Computed values

An O atom (neighbours Ga at 1.83 Å (which has 4 O), Ga at 1.89 Å (4 O), Ga at 1.92 Å (4 O); 2.22 Å from the defect) at an O vacancy (charge +2; the missing O was bonded to 3 Ga; nearest metals Ga at 2.0 Å, Ga at 2.1 Å, Ga at 2.2 Å, Ga at 2.9 Å and Ga at 3.5 Å) in amorphous In-Ga-Zn oxide (In:Ga:Zn = 1:4:1) (1 eV broadening, energy scale calibrated to ZnO's measured peak) was studied in r2SCAN with a full core hole (remark: such values missed their lab check; a learned potential made the glass; includes a lasting rearrangement of the glass), where its O K-edge XANES onset energy at σ = 0.25 Mb equals 532.77 eV, its centre of gravity of the oxygen K-edge X-ray absorption spectrum over 528–548 eV equals 539.05 eV, its energy position of peak 1 of 3 in the O K-edge X-ray absorption near-edge structure equals 534.3 eV, its photon energy of O K-edge absorption peak 2 of 3 equals 540.3 eV and its hν at O K-edge XAS peak 3 of 3 equals 543.8 eV.
Within r2SCAN+rVV10//rev-vdW-DF2, the reaction Mo((CH3)3CN)2Cl2* → Mo((CH3)3CN)2Cl* + Cl* on Mo(110) precovered with 9.1 NH per nm² (1.75 nm² cell) (remark: the same calculation in rev-vdW-DF2 missed its lab check on clean surfaces' barriers; the layer has a lower arrangement that the search missed; the barrier may be far too high, as the path may not begin at the reactant's lowest pose; no saddle was found on the path) is found to have an E_a,app along the proposed path (gas-phase reactant as reference) of -3.64 eV.
A Hf substitutional in cubic diamond (C) (charge +1, spin 1/2, about Cs symmetry, nucleus: C with 4 C at 1.51 to 1.55 Å, 2.22 Å from the atom with the most spin, mean of 2 alike) was studied in HSE06 hybrid DFT, where its ¹³C isotropic hyperfine parameter a_iso equals 26.6 MHz, its dipolar ¹³C hyperfine coupling constant T (A∥ = a_iso + 2T) equals 4.73 MHz, its site spin magnetisation (Voronoi-cell integration) equals 0.035 electrons, its atomic s spin population ρ_s (PAW sphere) equals 0.004 electrons and its site-projected net spin of p character (PAW sphere) equals 0.022 electrons.
Au at an interstitial site in ZrSi2 in Cmcm, no. 63 was studied in r2SCAN meta-GGA (remark: not checked against measurements), where its dissolution energy of Au, referenced to bulk Au equals 1.91 eV.
Within r2SCAN meta-GGA, an O atom (bonded to 1 Ga and 3 Zn; 3.34 Å from the defect) at an O vacancy with one H 3.2 Å away (charge -1; as H on metal; the missing O was bonded to 3 In and 1 Ga; the metals nearest to the vacant site are Zn at 1.4 Å, In at 1.8 Å, In at 2.3 Å, Ga at 3.0 Å and Ga at 3.5 Å) in InGaZnO4 in a low-density amorphous state at 5.53 g/cm³ (remark: such values missed their lab check; a learned potential made the glass; metals trap two of the electrons, and in HSE06 such forms are almost never as stable as charge +1; includes a lasting rearrangement of the glass) is found to have a NQCC C_Q for ¹⁷O of 2.86 MHz and an EFG asymmetry parameter η of 0.57.
Within HSE06 hybrid DFT, Ru_i migration in cubic Y2O3 in Ia-3, no. 206 (path: the lowest for long-range travel, charge +1) (remark: a change of spin could lower the barrier; not checked against measurements) is found to have a barrier height for migration of 2.46 eV and an activation volume for migration (positive when the barrier increases with pressure) of 4.6 Å³.
An O atom (bonded to 4 Zn; 3.00 Å from the defect) at interstitial H (charge -1; as H on metal; nearest metals Zn at 1.6 Å, Zn at 2.4 Å, Zn at 2.4 Å, Zn at 2.7 Å and Zn at 3.2 Å) in non-crystalline In-Zn oxide of metal composition In:Zn = 1:3 was studied in r2SCAN meta-GGA (remark: such values missed their lab check; a learned potential made the glass; usually not the lowest form at this charge; includes a lasting rearrangement of the glass), where its NQCC C_Q for ¹⁷O equals -1.24 MHz and its EFG asymmetry parameter η equals 0.85.
An In–Ga defect pair (In_Ga–Ga_i) in alpha-GaN (lowest-energy structure taken separately for each charge) was studied in HSE06 hybrid DFT (remark: not checked against measurements), where its relaxation volume ΔV_rel of the +3 charge state, Fermi energy at the valence band edge equals 22.2 Å³, its relaxation volume for q = +3, E_F at the CBM equals 40.5 Å³, its change in formation energy per unit tensile biaxial strain in the (001) plane for charge state +3 with the Fermi level at the valence band maximum equals -510 meV/%, its strain derivative of the defect formation energy for uniaxial stress along [100] (tensile strain positive), charge state +3, E_F at the VBM, minimum over defect orientations equals -188 meV/% and its upper limit over orientations of the formation energy vs. tensile strain slope, uniaxial stress along [100], charge +3, Fermi energy at the valence band edge equals -166 meV/%.
Within r2SCAN meta-GGA, a free-standing 3.01 nm thick (11-20) film of Os in P63/mmc (22 atomic layers) (remark: magnetic here, unlike the bulk, perhaps spuriously; functionals differ widely on its moments) is found to have a density of states at the Fermi level of 0.701 states/(eV atom).
Within r2SCAN on HSE06 geometries, Ag at an interstitial site in alpha-Al2O3 (defect charge 0, electron spin 1/2, point symmetry ~C3) (remark: this charge is never the stable one) is found to have a total spin-up minus spin-down population of the Ag atoms of 0.18 electrons, a total spin-up minus spin-down population of the Al atoms of 0.34 electrons and a total spin-up minus spin-down population of the O atoms of 0.48 electrons.
A Mg–Si defect pair (Mg_B–Si_B) in c-BN (charge +1, spin 1/2, about Cs symmetry, nucleus: Mg with 4 N at 1.82 to 1.85 Å, part of the defect, 1.84 Å from the atom with the most spin) was studied in r2SCAN on HSE06 geometries (remark: the isotropic part lacks core polarization), where its ²⁵Mg Fermi contact term a_iso equals 3.73 MHz and its anisotropic ²⁵Mg hyperfine coupling constant b (A∥ = a + 2b) equals -3.20 MHz.
the aqueous Ti(OH)3-OTi(OH)3 + H3PO4 reaction (Ti–O cleavage, TiO2 cluster model) (4 additional explicit water molecules, 1 M etchant, pathway in which the metal first binds the incoming group) was studied in PBE0-D3(BJ)/SMD//B3LYP-D4 (remark: this method missed its lab check; a lower path may exist; the metal has fewer neighbors than in many solids, so may react far more easily than its film; the metal may hold too few waters; ωB97M-V's barriers on metals are below measured ones; forms with a further bridge, which can be much lower, were left out), where its free energy of activation ΔG_act (25 °C, max. rise from reactants or any prior minimum) equals 49.8 kJ/mol and its log10(k_Eyring/s⁻¹) per bond at 25 °C with 1 mol/L etchant equals 4.1.
An O atom (bonded to 1 In and 2 Ga; 3.50 Å from the defect) at interstitial H (charge +1; as a hydroxyl; nearest metals Ga at 2.4 Å, In at 2.6 Å, Ga at 2.7 Å, In at 2.7 Å and Ga at 2.8 Å) in non-crystalline In-Ga oxide of metal composition In:Ga = 2:1 was studied in LAK on r2SCAN geometries (remark: such values missed their lab check; a learned potential made the glass), where its NQCC C_Q for ¹⁷O equals 3.45 MHz.
Within TASK on r2SCAN+rVV10 geometries, a shorted capacitor of polar (Pca21) ZrO2 (111) between Ru(0001) electrodes (6 cation planes thick, hcp Ru strained to fit the film, abrupt single-domain model, polarization counted from cubic fluorite, with 1/2 O removed and 1/2 F added for each outermost cation at its top interface, polarized toward the top interface) (remark: the same calculation in HSE06 missed its lab check) is found to have an n-type SBH (polarization away from the interface) of 1.92 eV, an electron injection barrier at the electrode to which the polarization points of 2.08 eV, a p-type Schottky barrier with polarisation pointing away from the interface of 3.14 eV and a p-type Schottky barrier with polarisation pointing towards the interface of 2.98 eV.
Y-doped polar orthorhombic HfO2 (Pca2₁) with Y on 6.25% of cation sites and charge-compensating vacancies on 1.56% of O sites ((111) layer under equibiaxial strain of +2%, one Hf30Y2O63 special quasi-random cell, domain-wall-free polarization reversal through the tetragonal phase) was studied in HSE06 on r2SCAN+rVV10 geometries (remark: the tetragonal structure is distorted), where its theoretical energy gap (at the transition state) equals 5.37 eV.
A Mn-on-Zr substitution in monoclinic ZrO2 (total magnetization (μB): 4 for q = +1, 3 for q = 0) was studied in HSE06 hybrid DFT (remark: the spin is unsure), where its mass-weighted displacement ΔQ between charge states +1 and 0 equals 2.69 amu^½ Å and its maximum atomic displacement between charge states +1 and 0 equals 0.18 Å.
An As atom (bonded to 1 Al at 2.41 Å, 2 Ga at 2.51 to 2.52 Å and 1 As at 2.51 Å; 2.5 Å from the defect's centre; 1.1 Å into the GaAs from the interface) at an As dangling bond (backed by two Ga) (charge +1; 0.8 Å into the GaAs from the interface) in a stack of Al2O3 on GaAs(001) (As-term.) was studied in PBEsol ΔSCF on HSE06 geometries (remark: atoms' shifts narrowly missed their lab check; one small model of the interface), where its As 3d XPS chemical shift relative to the average binding energy inside defect-free GaAs equals 0.58 eV, its As 3d initial-state shift with respect to the average binding energy in the interior of the GaAs without the defect equals 0.53 eV and its As 3d final-state shift vs. the average peak position in the interior of the pristine GaAs equals 0.05 eV.
Within rev-vdW-DF2, Al(CH3)2Cl(ads) → Al(CH3)Cl(ads) + CH3(ads) on the Al-terminated (110) surface of Al3Ta at a CH3 precoverage of 8.6 nm⁻² (supercell area of 1.4 nm²) (remark: this method missed its lab check on clean surfaces' barriers; the layer has a lower arrangement that the search missed; the layer rearranges into a higher form than its reference, and a lower one may exist; the clean surface was searched harder than the layer; it binds differently on the clean surface; the clean surface's value is doubtful) is found to have a difference in gas-referenced transition-state energy between the covered and clean surfaces (covered − clean) of 3.43 eV.
the reaction SiH4* → SiH3* + H* on Si-terminated MnP-type RhSi(011) (axes b < a < c) precovered with 4.4 CH2CHCH2 per nm² (supercell area of 1.58 nm²) was studied in r2SCAN+rVV10//rev-vdW-DF2 (remark: the same calculation in rev-vdW-DF2 missed its lab check on clean surfaces' barriers; the saddle has no imaginary mode on a rigid slab; the saddle is mainly another motion than the bond's breaking; it binds differently on the clean surface), where its difference in gas-referenced transition-state energy between the covered and clean surfaces (covered − clean) equals 0.86 eV.
a short-circuited Pt(111)/wurtzite AlN(0001)/Pt(111) capacitor (8 cation planes thick, fcc Pt strained to fit the film, abrupt single-domain model, with 1 N added for each outermost cation at its top interface, polarized away from the top interface) was studied in LDA on r2SCAN+rVV10 geometries (remark: not checked against measurements; an electrode reconstructed; an electrode reconstructed in the reference capacitor), where its shift in the top-electrode electron injection barrier, referenced to the stoichiometric interface equals 0.49 eV.
An O atom (bonded to 1 In and 2 Ga; 3.76 Å from the defect) at an O vacancy holding one H (charge -1; as H on metal; the missing O was bonded to 2 In and 2 Ga; nearest metals In at 1.8 Å, Ga at 2.0 Å, In at 2.1 Å, Ga at 2.5 Å and Ga at 3.7 Å) in non-crystalline In-Ga oxide of metal composition In:Ga = 1:2 was studied in r2SCAN meta-GGA (remark: not checked against measurements; a learned potential made the glass; metals trap two of the electrons, and in HSE06 such forms are almost never as stable as charge +1; without the cell's charged background, about 0.2 eV higher per unit of positive charge; with the core hole its sign may differ), where its initial-state oxygen 1s core-electron binding energy minus its mean value in the film without defects equals -0.07 eV and its ΔE_B(O 1s, initial state) with respect to the same site in the defect-free cell equals -0.31 eV.
An O atom (bonded to 1 In and 3 Zn; 3.02 Å from the defect) at an O vacancy holding one H (charge +1; as H on metal; the missing O was bonded to 1 In and 3 Zn; nearest metals Zn at 2.0 Å, Zn at 2.2 Å, In at 2.6 Å, Zn at 2.7 Å and Zn at 3.2 Å) in non-crystalline In-Zn oxide of metal composition In:Zn = 1:5 was studied in LAK on r2SCAN geometries (remark: such values missed their lab check; a learned potential made the glass), where its NQCC C_Q for ¹⁷O equals -1.24 MHz.
Within r2SCAN+rVV10, an O vacancy in the interfacial region of orthorhombic HfO2(100) on amorphous SiO2 (5.0 Å into the amorphous SiO2 from interface 1, total charge 0, reaction: Si-Si + a free H atom → Si• + H-Si, or a bridge of H) (remark: one path at one site in one model; an end point may not be fully relaxed; may include a change elsewhere in the stack; not checked against measurements) is found to have an E_a,rev of 1.45 eV.
Within r2SCAN+rVV10, the band of the Ir-O stretch of O bonded to Ir and Mo (one mode per cell) at the reacting site after the step MoOCl4 → MoOCl3* + Cl* on clean (111) surface of iridium (1.0 nm² surface cell) (remark: not checked against measurements; the product may have lower forms) is found to have a surface-normal component of the infrared intensity per cell of 9.0 km/mol.